{"formula": "Co5Si", "sg": "P4/mmm", "case": "(101) slab, 9.9 Å slab", "xc": "r2SCAN meta-GGA", "workfunction [eV]": 4.44}
{"formula": "Ga3Al3PAs5", "sg": "Pmm2", "case": "neutral Ga-on-As antisite (next to 4 Al), 24-atom cell", "xc": "DFT (PBEsol)", "average outward displacement of the defect's nearest neighbors [angstrom]": 0.033, "largest displacement of a host atom [angstrom]": 0.043}
{"formula": "Ba2As", "sg": "I4/mmm", "case": "(100) slab, 12.3 Å slab", "xc": "HSEsol", "electronic density of states near the Fermi level (within about 0.2 eV) [states/eV per atom]": 0.599}
{"formula": "YCuSi", "sg": "P-6m2", "case": "(11-20) surface, 12.2 Å film", "xc": "TM", "calculated bandgap energy [eV]": 0.00}
{"formula": "BaPt4B4", "sg": "I4/m", "case": "Al substitutional on B, 1 of 12 replaced", "xc": "r2SCAN+SOC", "remark": "doubtful: it includes the strain energy of another functional's geometry", "substitution energy E_sub [eV]": -0.59}
{"formula": "BaSrHfS4", "sg": "Cmmm", "xc": "HSE06 hybrid DFT", "calculated bandgap energy [eV]": 1.51}
{"formula": "LaNiAu2", "sg": "Cmcm", "case": "(001) slab, 7.5 Å slab", "xc": "vdW-DF-C09", "electronic density of states near the Fermi level (within about 0.2 eV) [states/eV per atom]": 0.625}
{"formula": "Fr2VOF5", "sg": "I4mm", "case": "S substituting for O, 1 in 4", "xc": "DFT (PBEsol)", "remark": "doubtful: the cell isn't fully relaxed", "substitution energy E_sub [eV]": 2.83}